Simulation summary

Compound  Space group  Case  Functional  Remark  Result
CH₂CCHC(ads) on N-precovered Ir(111) with an N areal density of 3.9 × 10^14 cm⁻²  -  slab area 1.03 × 10⁻¹⁴ cm² per cell  optB88-vdW//rev-vdW-DF2  the same calculation in rev-vdW-DF2 missed its lab check on clean surfaces  formation energy referenced to gas-phase CH₄ and H₂ 4.55 eV; change in adsorption energy relative to the clean surface (positive = weaker binding) 0.81 eV
reaction SiH4* → SiH3* + H* on Si-terminated CoSi2(111) precovered with 2.7 Me-amd per nm²  -  1.49 nm² cell, Me-amd: N,N'-dimethylacetamidinate  r2SCAN+rVV10//rev-vdW-DF2  not checked against measurements; the layer rearranges into a lower form than its reference; the layer has a lower arrangement that the search missed  ΔE of reaction with adsorbates at infinite separation -1.13 eV
amorphous InGaZnO₄ slab bearing 6.9 OH per square nanometer of surface  -  band of the antisymmetric Zr-O stretch of OH bonded to In and Zr (mixed with the bend of OH bonded to In and Zr; one mode per cell) at the reacting site after the step O-ZrCl3* + H2O → O-ZrCl2(OH)* + HCl (earlier: ZrCl4 binds at O-H and loses Cl as HCl), computational cell 1.2 nm² in area  DFT-PBEsol  not checked against measurements; one small patch, and a learned potential made the glass; other bonds also changed, which the equation doesn't show; the product may have lower forms  IIR per cell (E ⊥ surface) 8.7 km/mol
a regular C-C bond near the interface of SiO2 on the polar faces of 4H-SiC (model 4)  -  1.1 Å into the 4H-SiC from interface 1, the Si face, (0001), of 4H-SiC against SiO2, total charge 0, reaction: C-C + H2O → C-OH + H-C  r2SCAN + transition-state theory with a kT/h prefactor  one path at one site in one model; not checked against measurements  log10 of the zero-point-energy-corrected forward reaction frequency in Hz (s⁻¹) at 125 °C -27.0; log10 of the zero-point-energy-corrected forward reaction frequency in Hz (s⁻¹) at 400 °C -10.5; base-10 logarithm of the reverse rate constant (s⁻¹) including zero-point energy at 125 °C -11.9; base-10 logarithm of the reverse rate constant (s⁻¹) including zero-point energy at 400 °C -1.5
4H-silicon carbide  -  oxygen-beryllium pair (O_C–Be_Si), polytype 4H, defect charge 0, positions: C (4-fold Si coordination, 1.88-1.90 Å) and Si (4-fold C coordination, 1.88-1.89 Å)  DFT-r2SCAN  -  ⟨q_Bader⟩ over 2 C atoms at 3.9 Å from the defect centre -2.74 e
amorphous HfO2 with 6.7 F per nm²  -  Si atom (bonded to H and 3 C) of intact adsorbed SiHMe3, coverage 0.84 per nm²  r2SCAN ΔSCF on r2SCAN+rVV10 geometries  not checked against measurements; one small patch, and a learned potential made the glass; the surface is metastable, as it has a lower form  core-level Si 2p3/2 binding-energy shift (relative to Si bonded to H and 3 C in gaseous SiHMe3) 0.39 eV; initial-state part of the Si 2p3/2 shift (relative to Si bonded to H and 3 C in gaseous SiHMe3) 1.55 eV; final-state (screening) part of the Si 2p3/2 shift (relative to Si bonded to H and 3 C in gaseous SiHMe3) -1.16 eV
hydroxylated anatase TiO2(001), with 4.7 terminal OH per nm², after replacing 4.7 OH per nm² by Cl  -  reaction OH(surface) + HCl(g) → Cl(surface) + H2O(g), 1.28 nm² cell  HSE06//r2SCAN+rVV10  not checked against measurements  mean reaction energy between 3.1 nm⁻² and this coverage 0.24 eV
ordered Hf₀.₅Zr₀.₅O₂  Pc, monoclinic  fluorine-aluminum pair (F_O–Al_Zr), polar orthorhombic phase, Hf and Zr in alternate (001) planes, charge -1, spin 1/2, on the O site with 1 Hf and 2 Zr at a mean 2.11 Å, about C1 symmetry, nucleus: Zr with 7 O at 2.06 to 2.29 Å, 3.49 Å from the atom with the most spin  DFT-HSE06  hardly checked against measurements for such a metal; much of the isotropic part may be the PAW potential's error; the isotropic part is numerically unsure by about 3 MHz; the orbital term is left out, and may be large; the isotropic part lacks core polarization  a_iso(⁹¹Zr) 9.95 MHz
zinc-blende AlAs  F-43m  interstitial H, net spin 1 μB at charge 0 and 0 μB at charge -1  HISS  one charge is never the lowest (negative U); such values missed their lab check  effective vibrational quantum ħΩ at charge 0 along the generalized coordinate Q between charge states 0 and -1 23 meV; reorganization energy in charge state -1, from the optimized geometry of charge state 0 1.02 eV; Huang–Rhys factor in charge state -1, starting from the geometry of charge state 0 41; effective vibrational quantum ħΩ at charge -1 along the generalized coordinate Q between charge states 0 and -1 25 meV; emission FWHM at 0 K for electron capture in charge state 0 0.36 eV
amorphous In-Ga-Zn oxide (In:Ga:Zn = 10:1:1)  -  In atom (with a share of the trapped electrons; neighbours O at 2.17, 2.19, 2.20 and 2.39 Å; nearest metal In at 2.97 Å; 1.95 Å from the defect) at an O vacancy with one H 3.6 Å away (charge -1; as H on metal; the missing O was bonded to 3 In and 1 Zn; the metals nearest to the vacant site are In at 1.7 Å, In at 2.0 Å, In at 2.3 Å, In at 3.5 Å and In at 3.9 Å)  r2SCAN ΔSCF  not checked against measurements; a learned potential made the glass; it may ionize in a larger cell; metals trap two of the electrons, and in HSE06 such forms are almost never as stable as charge +1; without the cell's charged background, about 0.2 eV higher per unit of positive charge  In 3d binding energy relative to the average for indium in the defect-free film -0.66 eV
Co(CO)₃(NO)* → Co(CO)₂(NO)* + CO* on H-precovered (12.8 nm⁻²) Co/Si-terminated CoSi(100)  -  slab area 1.17 × 10⁻¹⁴ cm² per cell  harmonic transition-state theory on r2SCAN+rVV10//rev-vdW-DF2  the same calculation in rev-vdW-DF2 missed its lab check on clean surfaces' barriers; the layer rearranges into a higher form than its reference, and a lower one may exist; an adsorbed state may be short-lived; it may split as it lands; the barrier may be far too high, as the top wasn't joined to the reactant; no saddle, as the path falls straight to the products; the slab's lower magnetic state isn't used; may be too fast, as any rise to the separated fragments isn't counted  log10 kf(200 °C) in s⁻¹ 10.0; log10 kf(300 °C) in s⁻¹ 10.4; log10 kf(400 °C) in s⁻¹ 10.7
tantalum carbide (TaC)  Fm-3m, cubic  indium hopping between interstitial positions  DFT-r2SCAN  -  Bader atomic charge of indium in the transition-state configuration 0.79 e; local magnetic moment on In in the transition state 0 μ_B; defect relaxation volume in the saddle-point configuration 30.6 Å3; shortest In-C interatomic distance at the saddle point 1.97 Å; shortest In-Ta interatomic distance at the saddle point 2.35 Å
restructured amorphous Al₂O₃ bearing OH groups, of which 3.6 per nm² have been replaced with chlorine  -  reaction OH(surface) + HCl(g) → Cl(surface) + H2O(g), periodic surface cell, 1.11 nm² in area  r2SCAN+rVV10  not checked against measurements; a rebuilt layer, which a real surface needn't reach; one patch of a glass that a learned potential made  ΔEr averaged over coverage from 0 to this value -0.14 eV; mean reaction energy between 1.8 nm⁻² and this coverage -0.06 eV
CH₄ adsorbed on fluorinated wurtzite ZnO(0001), with 5.6 bridging F per nm²  -  intact molecule, surface coverage 0.92 nm^-2  RPBE-D3//r2SCAN+rVV10  not checked against measurements; the slab has an unscreened polarization field  adsorption energy, defined as E(adsorbate/surface) − E(surface) − E(free adsorbate) -0.37 eV
bond-breaking attack by aqueous HF, with H₃PO₄ present, on the Si–O bond of the low-k SiOCH model cluster Si(CH₃)₂(OH)–OSi(OH)₃  -  3 more waters included explicitly, 1 mol dm⁻³ etchant with its components already associated, proceeds associatively  ωB97M-V/SMD//B3LYP-D4  this method missed its lab check  Eel(product complex) − Eel(separated reactants) -68.3 kJ mol⁻¹
Cs adatom on free-standing monolayer 2H-WSe₂  -  -  r2SCAN+rVV10  -  stable defect charge q (EF = midgap) 1 e
Zr₂Al₂O₇ in the amorphous state  -  reaction Al-O + H2 → Al-H + H-O of one molecule with one Al-O bond, at one typical 1.83 Å bond of the attacked AlO5 unit, leaving O shared by 2 Al and 1 Zr, its other bonds at 105° and 152° to this one  rev-vdW-DF2 on r2SCAN+rVV10 geometries  barely checked against measurements; a learned potential made the glass; other bonds change too; probably about 0.2 eV too low, to judge by coupled cluster on molecules; the search is unsure in glasses with a metal  E(TS) − E(free molecule) − E(empty glass) 2.07 eV; activation energy Ea from the lowest-energy pre-reaction state at the bond 1.43 eV
the gas-phase silylation IrCl(CO)3 + SiHCl3 → Ir(SiCl3)(CO)3 + HCl  -  -  ωB97X-D3(BJ)  -  TS entropy at 298 K and 1 bar relative to separated reactants (singlet pathway, step 1 of 2) -185.1 J/(mol K); zero-point energy contribution to the transition-state enthalpy relative to the separated reactants (singlet pathway, step 1 of 2) -0.6 kJ mol⁻¹
amorphous multicomponent oxide with In, Ga and Zn cations in a mole ratio of 2:3:1  -  In atom (bonded to 6 O; 3.86 Å from the defect) at interstitial H (charge +1; as a hydroxyl; nearest metals In at 2.5 Å, In at 2.6 Å, In at 2.8 Å, In at 2.9 Å and Ga at 3.1 Å)  DFT-r2SCAN  such values missed their lab check, which had only other elements; a learned potential made the glass  quadrupole coupling constant C_Q of ¹¹⁵In 226 MHz; asymmetry ηQ of the quadrupole coupling tensor 0.63
α-cristobalite SiO2(101) with 4.9 single silanols per nm²  -  band of the O-H stretch of OH bonded to Zr (the 3rd highest in wavenumber of 3 such; one mode per cell) at the reacting site before the step Zr-O-H* + Hf(NMe2)4 → Zr-O-Hf(NMe2)3* + HNMe2 (earlier: ZrCl4 binds at O-H and loses Cl as HCl, then H2O replaces the grafted group's Cl with OH, releasing HCl (three times)), 1.6 nm² cell  rev-vdW-DF2  not checked against measurements  IIR per cell (E ⊥ surface) 17 km/mol
monoclinic ZrO2  P21/c  Nb on Zr's site next to Sc on Zr's site, charge -1, spin 1/2, about C1 symmetry, nucleus: Sc with 7 O at 2.07 to 2.32 Å, part of the defect, 3.87 Å from the atom with the most spin  DD-PBE0 on HSE06 geometries  not checked against measurements  ⁴⁵Sc quadrupolar coupling constant CQ -8.90 MHz
interstitial H near the interface of SiO2 on relaxed Si0.5Ge0.5(001)  -  1.0 Å into the amorphous SiO2 from interface 2, bonded to 1 Ge + 1 Si at charge +1, bonded to 1 Si at charge -1, Fermi level at the VBM of Si0.5Ge0.5, against H2 molecules  DFT-r2SCAN  one site in one model; not checked against measurements  defect formation energy in charge state +1 1.04 eV; defect formation energy in charge state 0 1.38 eV; defect formation energy in charge state -1 1.70 eV
NiAl  Pm-3m  randomly placed Si atoms on Al sites, 6.1 per 100 lattice sites, or 12% of the Al sites  DFT-PBEsol  -  shortest Si–Si distance 2.89 Å; closest Si···Al contact 2.80 Å; closest Si···Ni contact 2.34 Å; shortest Al–Al distance 2.76 Å; closest Al···Ni contact 2.41 Å; shortest Ni–Ni distance 2.54 Å
interstitial-type Cl defect near the boundary of non-crystalline Al₂O₃ on non-crystalline InGaZnO₄  -  amorphous InGaZnO₄ side of interface 1, depth 0.9 Å, bound to 1 Ga and 1 Zn in the +1 charge state, 1 Ga and 1 Zn in the -1 state  DFT-HSE06  one site in one model; includes a wider rearrangement of the stack; involves a charge at which the stack's own anions bond to each other; the defect moves or rebonds away from this site; not converged with the cell's size; this method missed its lab check; includes rebonding  ΔQ between the relaxed geometries of charge states +1 and -1 22.2 amu^½ Å
gaseous SOF  -  name: fluorooxosulfur  binary-encounter-Bethe (BEB) theory on G0W0 levels//ωB97X-D3(BJ)  not checked against measurements  total EI cross section (100 eV) 5.53 Å²; total EI cross section (200 eV) 4.80 Å²; total EI cross section (500 eV) 3.02 Å²; total EI cross section (1000 eV) 1.89 Å²
Co at the Σ7 (321) symmetric tilt boundary with a [-111] tilt axis in fcc copper  -  1.05 at/nm² of solute  RPBE  the same calculation in r2SCAN missed its lab check; the solute's site lies off the boundary plane  ΔE_seg of the lowest-energy segregation site vs. the most stable bulk Cu site (negative = favourable) -0.01 eV
Ga₂O₃ in the amorphous state  -  O atom (bonded to 3 Ga; 3.69 Å from the defect) at an O vacancy holding one H (charge -1; as H on metal; the missing O was bonded to 3 Ga; nearest metals Ga at 1.9 Å, Ga at 1.9 Å, Ga at 2.0 Å, Ga at 2.6 Å and Ga at 3.2 Å)  HSE06 on r2SCAN geometries  such values missed their lab check; a learned potential made the glass; metals trap two of the electrons  nuclear quadrupole coupling constant C_Q of ¹⁷O 4.99 MHz
clean GaP(110)  -  etch step *PH2 + *PH → *P + PH3(g) (PH3 forming from PH2 and a neighbouring PH; once the site has reacted with 3 HBr), simulation box with 1.25 nm² in-plane area  RPBE//r2SCAN+rVV10  not checked against measurements; other bonds change too; the initial surface may have a lower form  reaction energy (to the separated products, at the best site found) -0.04 eV
the aqueous cleavage of the Si-O bond of Si(OSiH3)2(OH)-OH (a cluster model of SiO2) by acid hydrolysis with H3O⁺  -  3 further explicit waters, etchant at 1 mol/L, associative path  ωB97M-V/SMD//B3LYP-D4  this method missed its lab check; probably too high, as the hydronium must stay beside the bond  Gibbs energy of activation at 25 °C taken as the largest increase from the reactants or any preceding minimum 71.9 kJ mol⁻¹; base-10 logarithm of the per-bond Eyring rate in s⁻¹ at 25 °C and an etchant concentration of 1 mol L⁻¹ 0.2; per-bond log_10(k_TST/L mol⁻¹ s⁻¹) at 25 °C in the dilute limit 0.2
amorphous In-Zn-O with In:Zn = 1:3  -  O atom (of a hydroxyl; neighbours Zn at 1.99 Å (which has 4 O), Zn at 1.99 Å (4 O), Zn at 1.99 Å (4 O); H at 1.033 Å; 1.03 Å from the defect) at interstitial H (charge +1; as a hydroxyl; nearest metals Zn at 2.4 Å, Zn at 2.4 Å, Zn at 2.5 Å, Zn at 2.5 Å and In at 3.0 Å)  r2SCAN with half a core hole  such values missed their lab check; a learned potential made the glass; includes a lasting rearrangement of the glass  chemical shift of the O K absorption edge onset vs. the same atom with the defect absent 1.40 eV; shift in the center of gravity of the O K-edge absorption relative to the same atom without the defect 1.62 eV
excess Ag atom in non-crystalline HfO₂  -  charge state 0, averaged over the lowest-energy site in each cell  DD-PBE0 on r2SCAN geometries  not checked against measurements; a learned potential made the glass; an electronic state is unsure; the glass settled further in some cells  solution energy referenced to the isolated Ag atom 0.25 eV
a shorted capacitor of wurtzite AlN (0001) between IrAl(110) electrodes  -  8 cation planes thick, CsCl-type IrAl strained to fit the film, abrupt single-domain model, polarized from bottom to top, with one N vacancy in the outermost layer at the top interface, one per 83 Å², neutral cell, planes counted from the interface that the polarization points away from  r2SCAN+rVV10  not checked against measurements; the electrode is strained by up to 5.8%  out-of-plane polar shift between the cation and anion sublattices at cation layer 1 0.57 Å; out-of-plane polar shift between the cation and anion sublattices at cation layer 2 0.58 Å; out-of-plane polar shift between the cation and anion sublattices at cation layer 3 0.59 Å; out-of-plane polar shift between the cation and anion sublattices at cation layer 4 0.59 Å; out-of-plane polar shift between the cation and anion sublattices at cation layer 5 0.58 Å; out-of-plane polar shift between the cation and anion sublattices at cation layer 6 0.59 Å